Simulation summary

Q: What does r²SCAN (on a learned potential's structures, which DFT didn't relax again where its forces were small, with any size correction from that potential's own relaxations) give for spinel MgGa2O4 [Fd-3m] (ion: Cu, by: interstitial, directions: 1)?
A: The migration energy E_m of Cu_i along the easiest route is 0.2 eV.

Task: estimate the a learned potential (on structures that it relaxed and DFT didn't) result for α-diiron trioxide (ion: Cu, by: interstitial, directions: 1).
Answer: MLIP migration barrier of interstitial Cu along the lowest-energy path 1.863 eV

Task: estimate the r²SCAN result for scheelite-type barium tungsten oxide.
Answer: crystal density 6.33 g cm⁻³, decomposition energy ΔE_d (compound minus competing phases) -88 meV atom⁻¹ and atomization energy per atom 6.42 eV per atom
Measurements on it find a density of 6.4 g/cm³ (tetragonal).

Q: What does r²SCAN+U give for VSbO5 [C2/c]?
A: The crystal density is 4.35 g cm⁻³ and the decomposition energy ΔE_d (compound minus competing phases) is -34 meV atom⁻¹.

Task: estimate the r²SCAN result for Ta3 W13 [Pm3̄m].
Answer: G 140 GPa and Young modulus 363 GPa

Q: What does r²SCAN give for the (130) surface of BaDyCuTe3 [Cmcm] (remark: about 1.0 eV more on a face of like energy; 4f levels left out)?
A: The electron affinity (semilocal DFT) is 3.23 eV and the semi-local DFT ionization potential (IP) is 4.01 eV.

Q: What does HSE06, as a correction to r²SCAN+rVV10 give for the (0001) Bi1 O6 Sc1 Te1 surface [P3̄1c] (against: Si)?
A: The HSE06 depth of the valence band maximum below the vacuum level is 6.02 eV and the electron affinity χ calculated with HSE06 is 2.53 eV.

Q: What does r²SCAN give for Li24 Nb7 O28 W1 [P1]?
A: The largest site-resolved magnetic moment is 0.23 μB, the μ_0M is 0.00 T and the energy of the lowest non-ferromagnetic order relative to the ferromagnetic state is -1 meV per magnetic atom.